When I_Se-doped wurtzite CdSe (P63mc, 2.78% of Se sites, 4.9×10²⁰ cm⁻³) (periodic array of neutral dopants, at the undoped r2SCAN+rVV10 lattice, no spin-orbit coupling) is calculated with LAK on r2SCAN geometries (remark: not checked against measurements), the Fermi level above the conduction band edge is 1.007 eV.
We ran DFT (r2SCAN) on BP (space group F-43m) doped with S to 2.7×10²¹ cm⁻³ (6.25% substitution of P) (periodic array of neutral dopants, at the undoped r2SCAN lattice, no spin-orbit coupling) (remark: not checked against measurements) and found that its Fermi level above the conduction band edge (undoped host with as many electrons in jellium) is 0.469 eV.
When MgZnO2 (Pmc21) with Si on 6.25% of the Mg sites (1.3×10²¹ cm⁻³) (ordered alloy, periodic array of neutral dopants, at the undoped r2SCAN lattice, no spin-orbit coupling) is calculated with LAK on r2SCAN geometries (remark: not checked against measurements), the Fermi level above the conduction band edge is 1.505 eV.
We ran LAK on r2SCAN geometries on GaP (F-43m) with Si on 6.25% of the Ga sites (1.5×10²¹ cm⁻³) (periodic array of neutral dopants, at the undoped r2SCAN lattice, no spin-orbit coupling) (remark: not checked against measurements; the sampled k-points may miss some valleys) and found that its Fermi level above the conduction band edge (undoped host with as many electrons in jellium) is 0.306 eV.
When Hf-doped α-Ga₂O₃ (R-3c) with 3.12% of the Ga sites substituted (1.3×10²¹ cm⁻³) (periodic array of neutral dopants, at the undoped r2SCAN lattice, no spin-orbit coupling) is calculated with LAK on r2SCAN geometries (remark: not checked against measurements), the Fermi level above the conduction band edge (undoped host with as many electrons in jellium) is 1.261 eV.
We ran DFT (r2SCAN) on F-substituted anatase TiO₂ (I41/amd) ([F] = 9.1×10²⁰ cm⁻³, 1.56% of O sites) (periodic array of neutral dopants, at the undoped r2SCAN lattice, no spin-orbit coupling) (remark: not checked against measurements) and found that its Fermi level above the conduction band edge is 0.310 eV.
We ran DFT (r2SCAN) on MgZnO2 (Pmc21) with Ga on 12.5% of the Zn sites (2.6×10²¹ cm⁻³) (ordered alloy, periodic array of neutral dopants, at the undoped r2SCAN lattice, no spin-orbit coupling) (remark: not checked against measurements) and found that its Fermi level above the conduction band edge is 1.555 eV.
When wurtzite CdS (P63mc) with In on 1.39% of the Cd sites (2.8×10²⁰ cm⁻³) (periodic array of neutral dopants, at the undoped r2SCAN+rVV10 lattice, no spin-orbit coupling) is calculated with LAK on r2SCAN geometries (remark: not checked against measurements), the Fermi level above the conduction band edge (undoped host with as many electrons in rigid bands) is 0.625 eV and the density of states at the Fermi level (undoped host with as many electrons in rigid bands) is 8.5e+20 per eV per cm³.
We ran HSE06 on r2SCAN geometries on BAs (F-43m) with Te on 1.56% of the As sites (5.7×10²⁰ cm⁻³) (periodic array of neutral dopants, at the undoped r2SCAN lattice, no spin-orbit coupling) (remark: not checked against measurements) and found that its Fermi level above the conduction band edge (undoped host with as many electrons in jellium) is 0.206 eV.
When Ta-doped ZnO (P63mc, 1.39% of Zn sites substituted, 5.9×10²⁰ cm⁻³) (periodic array of neutral dopants, at the undoped r2SCAN lattice, site symmetry 3m, no spin-orbit coupling) is calculated with TASK on r2SCAN geometries (remark: not checked against measurements; another form is close in energy, and other methods may prefer it), the Fermi level above the conduction band edge (undoped host with as many electrons in jellium) is 0.793 eV.
We ran TASK on r2SCAN geometries on BP (space group F-43m) doped with Te to 2.7×10²¹ cm⁻³ (6.25% substitution of P) (periodic array of neutral dopants, at the undoped r2SCAN lattice, no spin-orbit coupling) (remark: not checked against measurements) and found that its Fermi level above the conduction band edge (undoped host with as many electrons in rigid bands) is 0.496 eV and its density of states at the Fermi level (undoped host with as many electrons in rigid bands) is 8.7e+21 per eV per cm³.
When orthorhombic MgZnO₂ (Pmc2₁) doped with Si at 3.12% of the Mg sites, i.e. 6.6×10²⁰ Si per cm³ (ordered alloy, periodic array of neutral dopants, at the undoped r2SCAN lattice, no spin-orbit coupling) is calculated with TASK on r2SCAN geometries (remark: not checked against measurements; the Fermi level is uncertain), the Fermi level above the conduction band edge is 1.036 eV.
We ran LAK on r2SCAN geometries on As-doped ZnO (P63mc, 1.39% of Zn sites substituted, 5.9×10²⁰ cm⁻³) (periodic array of neutral dopants, at the undoped r2SCAN lattice, site symmetry m, no spin-orbit coupling) (remark: not checked against measurements; another form is close in energy, and other methods may prefer it) and found that its Fermi level above the conduction band edge (undoped host with as many electrons in rigid bands) is 0.835 eV and its density of states at the Fermi level (undoped host with as many electrons in rigid bands) is 1.4e+21 per eV per cm³.